DFT results

- ordered Zn0.5Mg0.5 [R-3m]: DFT (PBEsol) (remark: doubtful) mean Fermi velocity 8.727 10⁵ m/s
- CaZrCu2 [P4/mmm]: DFT (PBEsol) (remark: doubtful) mean Fermi velocity 2.903 10⁵ m/s, Drude plasma energy (along c) 2.302 eV
- Sc2RuPd [P4/mmm]: WC (remark: doubtful) mean Fermi velocity 4.939 10⁵ m/s
- ZrSe [P4/nmm], constrained to the ZrS lattice: DFT (LDA) (remark: doubtful) mean Fermi velocity 4.661 10⁵ m/s